Computed values

Compound; Space group; Theory; Bulk modulus [GPa]
La2O6SnZn; P21/c; r²SCAN; 155